First-principles data

Formula & Space group & Case & Theory & Remark & Result \\
\hline
SrHfO3 & P4/mbm & - & r2SCAN & has imaginary modes; without LO-TO splitting & maximum zone-center phonon frequency (no LO-TO splitting) 796 cm-1 \\
Ac$_2$O$_3$ & P-3m1 & - & HSE06 & - & optical permittivity ε$_{opt}$ 3.99; RI 2.00; optical anisotropy Δn 0.008; R (below E$_g$) 0.111; electronic polarizability α$_e$ 10.9 Å³ per formula unit \\
C$_{10}$H$_8$O$_6$Zn & C2/c & - & r²SCAN+rVV10 & - & phonon cut-off frequency ν$_{max}$ 3210 cm-1; ⟨ω$_{ph}$⟩ 1021 cm-1; Debye temperature from the mean lattice vibrational frequency 1959 K; widest gap in the phonon density of states 1351 cm-1; zero-point energy 189.9 meV atom⁻¹; specific heat at constant volume at 298 K 0.898 kJ/(kg K) \\
Ca$_2$LaNbO$_6$ & Pc & temperature: 300 K & r2SCAN & - & a-axis lattice thermal conductivity of a single 100 nm grain 1.4 W/(m K); phonon thermal conductivity in the b direction inside one 100 nm grain 1.4 W/(m K); c-axis lattice thermal conductivity of a single 100 nm grain 1.4 W/(m K) \\
Ca3SnH2 & Cmcm & - & r2SCAN & - & phonon contribution to the Helmholtz free energy (T = 50 K) 78 meV atom⁻¹; phonon contribution to the Helmholtz free energy (T = 100 K) 75 meV atom⁻¹; phonon contribution to the Helmholtz free energy (T = 200 K) 60 meV atom⁻¹; phonon contribution to the Helmholtz free energy (T = 298 K) 37 meV atom⁻¹; phonon contribution to the Helmholtz free energy (T = 600 K) -67 meV atom⁻¹; phonon contribution to the Helmholtz free energy (T = 1000 K) -257 meV atom⁻¹ \\
Ba$_2$GaBiO & P2$_1$/m & - & r²SCAN+rVV10 & - & Ba-projected mean phonon frequency 85 cm-1; Ga-projected mean phonon frequency 140 cm-1; Bi-projected mean phonon frequency 69 cm-1; O-projected mean phonon frequency 315 cm-1 \\
SrCaB$_5$O$_9$Cl·H$_2$O & P1 & - & r2SCAN & signs depend on the cell's orientation & piezoelectric coefficient e21 1.61 C/m²; piezoelectric coefficient e22 -0.73 C/m²; piezoelectric coefficient e23 0.71 C/m²; piezoelectric coefficient e24 0.24 C/m²; piezoelectric coefficient e25 0.10 C/m²; piezoelectric coefficient e26 -0.15 C/m² \\
Sr$_3$NiPtO$_6$ & R-3c & - & r²SCAN+U & - & phonon cut-off frequency ν$_{max}$ 640 cm-1; ⟨ω$_{ph}$⟩ 290 cm-1; Debye temperature from the mean lattice vibrational frequency 556 K; widest gap in the phonon density of states 72 cm-1; zero-point energy 53.9 meV atom⁻¹; specific heat at constant volume at 298 K 0.371 kJ/(kg K) \\